First-principles data

TaC (tantalum monocarbide) in Fm-3m by RPBE on rescaled r2SCAN geometries (remark: not checked against measurements) → bulk ballistic conductance per area at 300 K (along [100]) 0.929 ×10¹⁵ S/m²
Pd2Al3 in P-3m1 by PBEsol on rescaled r2SCAN geometries (remark: not checked against measurements) → bulk ballistic conductance per area at 300 K (along [1-210]) 0.558 ×10¹⁵ S/m²